Simulation summary

Task: estimate the r²SCAN result for O₅Rb₂Ti₂ [C2/m, monoclinic].
Answer: fixed-lattice temperature coefficient of the bandgap dE_g/dT around 300 K using r2SCAN phonons -0.695 meV/K

Task: estimate the r²SCAN result for GaInSe₄Zn [I-4, tetragonal].
Answer: fixed-lattice temperature coefficient of the bandgap dE_g/dT around 300 K using r2SCAN phonons -0.492 meV/K